First-principles data

At the r2SCAN level, Fe₂Pd₃Au₃ [Pmmm] shows a plasma frequency ω_p of 3.04 eV, a r.m.s. Fermi speed of 3.86 ×10⁵ m/s, a ρ_0 × λ of 22.9 ×10⁻¹⁶ Ω m², a lowest free-carrier plasma energy of 2.15 eV, a max. plasma freq. of 3.50 eV and a resistivity × MFP along the best axis of 16.8 ×10⁻¹⁶ Ω m². According to r2SCAN, Pd7InS2 [I4/mmm] has a plasma frequency ω_p of 3.34 eV, a r.m.s. Fermi speed of 3.39 ×10⁵ m/s, a ρ_0 × λ of 16.1 ×10⁻¹⁶ Ω m², a lowest free-carrier plasma energy of 3.02 eV, a max. plasma freq. of 3.49 eV and a resistivity × MFP along the best axis of 14.2 ×10⁻¹⁶ Ω m². According to r2SCAN, SrMgIn₂Al [I4̄m2] has a plasma frequency ω_p of 4.28 eV, a r.m.s. Fermi speed of 9.14 ×10⁵ m/s, a ρ_0 × λ of 25.2 ×10⁻¹⁶ Ω m², a lowest free-carrier plasma energy of 2.76 eV, a max. plasma freq. of 4.86 eV and a resistivity × MFP along the best axis of 19.7 ×10⁻¹⁶ Ω m². At the r2SCAN level, TiNbAlC [P6₃mc] shows a plasma frequency ω_p of 3.45 eV, a r.m.s. Fermi speed of 4.56 ×10⁵ m/s, a ρ_0 × λ of 19.7 ×10⁻¹⁶ Ω m², a lowest free-carrier plasma energy of 3.26 eV, a max. plasma freq. of 3.55 eV and a resistivity × MFP along the best axis of 19.3 ×10⁻¹⁶ Ω m². At the r2SCAN level, MnRu₄Al₃ [Pmmm] shows a plasma frequency ω_p of 4.76 eV, a r.m.s. Fermi speed of 3.90 ×10⁵ m/s, a ρ_0 × λ of 10.1 ×10⁻¹⁶ Ω m², a lowest free-carrier plasma energy of 3.69 eV, a max. plasma freq. of 5.86 eV and a resistivity × MFP along the best axis of 7.13 ×10⁻¹⁶ Ω m². At the r2SCAN level, MgZrCuZn [F4̄3m] shows a plasma frequency ω_p of 5.09 eV, a r.m.s. Fermi speed of 6.52 ×10⁵ m/s and a ρ_0 × λ of 12.5 ×10⁻¹⁶ Ω m². According to r2SCAN, SrScPd₂Al [I4̄m2] has a plasma frequency ω_p of 3.84 eV, a r.m.s. Fermi speed of 4.37 ×10⁵ m/s, a ρ_0 × λ of 15.6 ×10⁻¹⁶ Ω m², a lowest free-carrier plasma energy of 3.55 eV, a max. plasma freq. of 3.98 eV and a resistivity × MFP along the best axis of 14.6 ×10⁻¹⁶ Ω m². At the r2SCAN level, Ba₂MgZn₃Ga₄ [P4̄m2] shows a plasma frequency ω_p of 4.92 eV, a r.m.s. Fermi speed of 7.07 ×10⁵ m/s, a ρ_0 × λ of 14.9 ×10⁻¹⁶ Ω m², a lowest free-carrier plasma energy of 4.40 eV, a max. plasma freq. of 5.15 eV and a resistivity × MFP along the best axis of 13.1 ×10⁻¹⁶ Ω m². At the r2SCAN level, Sr₄Ir₂Zn₃ [C2/m] shows a plasma frequency ω_p of 2.67 eV, a r.m.s. Fermi speed of 3.77 ×10⁵ m/s, a ρ_0 × λ of 28.0 ×10⁻¹⁶ Ω m², a lowest free-carrier plasma energy of 2.22 eV, a max. plasma freq. of 3.00 eV and a resistivity × MFP along the best axis of 23.6 ×10⁻¹⁶ Ω m². At the r2SCAN level, Ni₂IrSi [P4/mmm] shows a plasma frequency ω_p of 3.32 eV, a r.m.s. Fermi speed of 3.41 ×10⁵ m/s, a ρ_0 × λ of 16.9 ×10⁻¹⁶ Ω m², a lowest free-carrier plasma energy of 3.30 eV, a max. plasma freq. of 3.34 eV and a resistivity × MFP along the best axis of 16.0 ×10⁻¹⁶ Ω m². According to r²SCAN+rVV10, Ag4Sn3Te8 [R-3m] has a plasma frequency ω_p of 2.21 eV, a r.m.s. Fermi speed of 4.02 ×10⁵ m/s, a ρ_0 × λ of 41.9 ×10⁻¹⁶ Ω m², a lowest free-carrier plasma energy of 1.95 eV, a max. plasma freq. of 2.33 eV and a resistivity × MFP along the best axis of 38.1 ×10⁻¹⁶ Ω m². At the r2SCAN level, ZrNbIn₂ [P4/mmm] shows a plasma frequency ω_p of 4.63 eV, a r.m.s. Fermi speed of 6.29 ×10⁵ m/s, a ρ_0 × λ of 15.3 ×10⁻¹⁶ Ω m², a lowest free-carrier plasma energy of 4.27 eV, a max. plasma freq. of 4.80 eV and a resistivity × MFP along the best axis of 15.0 ×10⁻¹⁶ Ω m². According to r2SCAN, Mg₂Pd₂Au [C2/m] has a plasma frequency ω_p of 6.50 eV, a r.m.s. Fermi speed of 8.97 ×10⁵ m/s, a ρ_0 × λ of 10.8 ×10⁻¹⁶ Ω m², a lowest free-carrier plasma energy of 6.03 eV, a max. plasma freq. of 7.00 eV and a resistivity × MFP along the best axis of 9.42 ×10⁻¹⁶ Ω m². At the r2SCAN level, Sc₅Mg₄ [P6₃/mcm] shows a plasma frequency ω_p of 2.55 eV, a r.m.s. Fermi speed of 2.52 ×10⁵ m/s, a ρ_0 × λ of 20.1 ×10⁻¹⁶ Ω m², a lowest free-carrier plasma energy of 2.45 eV, a max. plasma freq. of 2.61 eV and a resistivity × MFP along the best axis of 18.8 ×10⁻¹⁶ Ω m². According to r2SCAN, Sc₂Ag [Pnma] has a plasma frequency ω_p of 1.64 eV, a r.m.s. Fermi speed of 1.90 ×10⁵ m/s, a ρ_0 × λ of 38.7 ×10⁻¹⁶ Ω m², a lowest free-carrier plasma energy of 1.21 eV, a max. plasma freq. of 2.02 eV and a resistivity × MFP along the best axis of 28.9 ×10⁻¹⁶ Ω m². According to r2SCAN, La₁₀Ga₃Bi₃ [P6̄2m] has a plasma frequency ω_p of 1.54 eV, a r.m.s. Fermi speed of 1.90 ×10⁵ m/s, a ρ_0 × λ of 41.7 ×10⁻¹⁶ Ω m², a lowest free-carrier plasma energy of 1.10 eV, a max. plasma freq. of 1.72 eV and a resistivity × MFP along the best axis of 34.7 ×10⁻¹⁶ Ω m². At the r2SCAN level, LaNiZnN [P4/nmm] shows a plasma frequency ω_p of 3.54 eV, a r.m.s. Fermi speed of 6.24 ×10⁵ m/s, a ρ_0 × λ of 25.2 ×10⁻¹⁶ Ω m², a lowest free-carrier plasma energy of 2.21 eV, a max. plasma freq. of 4.05 eV and a resistivity × MFP along the best axis of 19.5 ×10⁻¹⁶ Ω m². According to r2SCAN, Ag5PTe2S4 [Amm2] has a plasma frequency ω_p of 0.77 eV, a r.m.s. Fermi speed of 4.30 ×10⁵ m/s, a ρ_0 × λ of 463 ×10⁻¹⁶ Ω m², a lowest free-carrier plasma energy of 0.13 eV, a max. plasma freq. of 1.29 eV and a resistivity × MFP along the best axis of 183 ×10⁻¹⁶ Ω m². According to r2SCAN, La₆Ag₅ [Immm] has a plasma frequency ω_p of 2.86 eV, a r.m.s. Fermi speed of 2.86 ×10⁵ m/s, a ρ_0 × λ of 19.1 ×10⁻¹⁶ Ω m², a lowest free-carrier plasma energy of 2.49 eV, a max. plasma freq. of 3.12 eV and a resistivity × MFP along the best axis of 16.2 ×10⁻¹⁶ Ω m². At the r2SCAN level, Ba₂PdPtCu₆ [R3̄m] shows a plasma frequency ω_p of 0.86 eV, a r.m.s. Fermi speed of 2.82 ×10⁵ m/s, a ρ_0 × λ of 208 ×10⁻¹⁶ Ω m², a lowest free-carrier plasma energy of 0.63 eV, a max. plasma freq. of 0.96 eV and a resistivity × MFP along the best axis of 173 ×10⁻¹⁶ Ω m². At the r2SCAN level, Y₂RhGa₂ [C2/m] shows a plasma frequency ω_p of 2.73 eV, a r.m.s. Fermi speed of 3.65 ×10⁵ m/s, a ρ_0 × λ of 25.6 ×10⁻¹⁶ Ω m², a lowest free-carrier plasma energy of 1.65 eV, a max. plasma freq. of 3.66 eV and a resistivity × MFP along the best axis of 14.8 ×10⁻¹⁶ Ω m². According to r2SCAN, CoNiB₂ [Amm2] has a plasma frequency ω_p of 3.17 eV, a r.m.s. Fermi speed of 3.47 ×10⁵ m/s, a ρ_0 × λ of 19.4 ×10⁻¹⁶ Ω m², a lowest free-carrier plasma energy of 3.14 eV, a max. plasma freq. of 3.21 eV and a resistivity × MFP along the best axis of 19.2 ×10⁻¹⁶ Ω m². According to r2SCAN, ScZrFeNi [P4mm] has a plasma frequency ω_p of 4.78 eV, a r.m.s. Fermi speed of 5.03 ×10⁵ m/s, a ρ_0 × λ of 11.4 ×10⁻¹⁶ Ω m², a lowest free-carrier plasma energy of 4.43 eV, a max. plasma freq. of 4.95 eV and a resistivity × MFP along the best axis of 10.4 ×10⁻¹⁶ Ω m². According to r2SCAN, LaPd₇O₁₂ [Im3̄] has a plasma frequency ω_p of 1.62 eV, a r.m.s. Fermi speed of 1.72 ×10⁵ m/s, a ρ_0 × λ of 37.3 ×10⁻¹⁶ Ω m² and a spin polarization P of the electric current of 93 %. According to r²SCAN+rVV10, Sr2LaIn2Sb4 [C2/m] has a plasma frequency ω_p of 2.22 eV, a r.m.s. Fermi speed of 3.53 ×10⁵ m/s, a ρ_0 × λ of 41.1 ×10⁻¹⁶ Ω m², a lowest free-carrier plasma energy of 1.45 eV, a max. plasma freq. of 2.91 eV and a resistivity × MFP along the best axis of 27.8 ×10⁻¹⁶ Ω m². According to r2SCAN, Y₃CuSi₃ [C2/m] has a plasma frequency ω_p of 1.72 eV, a r.m.s. Fermi speed of 2.76 ×10⁵ m/s, a ρ_0 × λ of 51.2 ×10⁻¹⁶ Ω m², a lowest free-carrier plasma energy of 1.37 eV, a max. plasma freq. of 2.03 eV and a resistivity × MFP along the best axis of 33.9 ×10⁻¹⁶ Ω m². At the r2SCAN level, CaAg3Ga2 [P6/mmm] shows a plasma frequency ω_p of 5.46 eV, a r.m.s. Fermi speed of 7.72 ×10⁵ m/s, a ρ_0 × λ of 14.0 ×10⁻¹⁶ Ω m², a lowest free-carrier plasma energy of 4.59 eV, a max. plasma freq. of 6.89 eV and a resistivity × MFP along the best axis of 10.3 ×10⁻¹⁶ Ω m². At the r2SCAN level, Ca₈Pt₂Cu [Cm] shows a plasma frequency ω_p of 2.51 eV, a r.m.s. Fermi speed of 3.17 ×10⁵ m/s, a ρ_0 × λ of 26.8 ×10⁻¹⁶ Ω m², a lowest free-carrier plasma energy of 2.40 eV, a max. plasma freq. of 2.64 eV and a resistivity × MFP along the best axis of 24.4 ×10⁻¹⁶ Ω m². According to r2SCAN, Ca₅Al₄ [C2/m] has a plasma frequency ω_p of 2.53 eV, a r.m.s. Fermi speed of 3.38 ×10⁵ m/s, a ρ_0 × λ of 28.4 ×10⁻¹⁶ Ω m², a lowest free-carrier plasma energy of 1.96 eV, a max. plasma freq. of 3.03 eV and a resistivity × MFP along the best axis of 20.9 ×10⁻¹⁶ Ω m². According to r2SCAN, MoB [I4₁/amd] has a plasma frequency ω_p of 5.56 eV, a r.m.s. Fermi speed of 6.32 ×10⁵ m/s, a ρ_0 × λ of 10.5 ×10⁻¹⁶ Ω m², a lowest free-carrier plasma energy of 4.78 eV, a max. plasma freq. of 5.92 eV and a resistivity × MFP along the best axis of 9.19 ×10⁻¹⁶ Ω m². At the r2SCAN level, Co₄IrGa₅ [P4/mmm] shows a plasma frequency ω_p of 4.33 eV, a r.m.s. Fermi speed of 5.63 ×10⁵ m/s, a ρ_0 × λ of 15.3 ×10⁻¹⁶ Ω m², a lowest free-carrier plasma energy of 3.01 eV, a max. plasma freq. of 4.86 eV and a resistivity × MFP along the best axis of 12.0 ×10⁻¹⁶ Ω m². At the r2SCAN level, ThCu₂ [P6/mmm] shows a plasma frequency ω_p of 4.83 eV, a r.m.s. Fermi speed of 5.28 ×10⁵ m/s, a ρ_0 × λ of 12.5 ×10⁻¹⁶ Ω m², a lowest free-carrier plasma energy of 3.95 eV, a max. plasma freq. of 5.21 eV and a resistivity × MFP along the best axis of 10.8 ×10⁻¹⁶ Ω m².